[r2SCAN+SOC] (110)-oriented intermetallic AuCu4 surface (space group I4/m), 4.1 Å slab: vacuum work function = 4.29 eV
[BLYP] Cd1 Hg1 S1 Se1 (space group Pmn2_1), neutral missing S atom, 32-atom supercell, elemental reference states (remark: doubtful: it includes the strain energy of another functional's geometry): E_f = 2.31 eV
[PBEsol] intermetallic ScGaAl, (001)-oriented film, about 8 Å thick, orientation given in the ordered crystal's axes, with germanium in place of the outermost gallium: average nearest-neighbor distance = 2.650 angstrom, height difference Δz between the highest and lowest atoms = 6.544 angstrom, nearest-neighbour distance from a substitution site to the rest of the slab = 2.559 angstrom
[LDA] TeAs2 (space group P-3m1), Sb substituting for As (site 3 of 3), 1 in 42: calculated ε(lowest unoccupied) − ε(highest occupied) = 0.000 eV
[vdW-DF3-opt2] titanium gallium nitride (Ti10Ga6N) (space group P-31m), Al atom occupying a Ga lattice site, 16.7% Al doping: DOS within ~0.4 eV of E_F = 0.953 states/eV per atom
[optB88-vdW] (110)-oriented intermetallic V5Mo surface (space group C2/m), 11.0 Å slab (remark: doubtful: it includes the strain energy of another functional's geometry): specific surface energy = 2.89 J m⁻²
[LDA] (001)-oriented intermetallic CrAl surface (space group P4/nmm), 11.6 Å slab (remark: doubtful: it includes the strain energy of another functional's geometry): specific surface energy = 1.42 J m⁻²
[PBEsol] B1 Ga2 In1 P4 (space group Amm2): calculated E_gap = 0.26 eV
[optB88-vdW] hafnium aluminum boride (Hf2AlB6) (space group P6/mmm), (10-10) surface plane, 18.5 Å slab (remark: doubtful: it includes the strain energy of another functional's geometry): specific surface energy = 3.39 J m⁻²
[PBEsol] As4 B1 Ga4 Sb1 (space group R3m): single-crystal elastic constant C44 = 37.31 GPa, Poisson's ratio ν_H in the Hill approximation = 0.262, Vickers hardness (empirical model) = 5.944 GPa, longitudinal sound velocity v_l (polycrystalline) = 4.763 km/s, transverse acoustic velocity v_T in polycrystalline form = 2.703 km/s, elastic-constant Debye temperature T_D = 319.7 K
[r2SCAN] strontium scandium iron oxide (Sr3ScFe2O9) (space group P-3m1) (remark: doubtful): spin polarisation near the Fermi level = 66.79 %
[HISS] (101)-oriented intermetallic Nb2Rh surface (space group I4/mcm), 8.0 Å slab (remark: doubtful: it includes the strain energy of another functional's geometry): specific surface energy = 2.70 J m⁻²
[r2SCAN] infinite-layer SrCuO2, H atom occupying an O lattice site, 1-in-16 replacement: cell length a = 3.911 angstrom, c = 3.443 angstrom, average bond length at the dopant site (2 nearest neighbors) = 1.873 angstrom, relative change in mean atomic volume = 0.073 %
[rev-vdW-DF2] Al4CO4 (space group Cmc21): calculated largest gap near E_F = 3.791 eV, calculated ε(lowest unoccupied) − ε(highest occupied) = 3.791 eV
[vdW-DF-C09] MnCo4Al5 (space group P4/mmm): magnetization M = 0.18 μ_B/atom
[HSE06] intermetallic HfCoAl2 (space group P4/mmm), neutral missing Co atom, calculated in a cell of 32 atoms (remark: doubtful): total spin magnetic moment of the cell = 7.223 Bohr magnetons